First-principles data

## Si diffusion along the Σ17 (530)[001] symmetric tilt grain boundary in bcc Mo
RPBE results
remark: the same calculation in r2SCAN missed its lab check
ΔE_sub of Si relative to the most stable Si state there: 0.00 eV
energy difference between the substitutional Si–vacancy pair on Mo sites and the most stable state of Si there: 0.95 eV
interstitial or interstitialcy Si defect energy, with the most stable Si state there as zero: 0.18 eV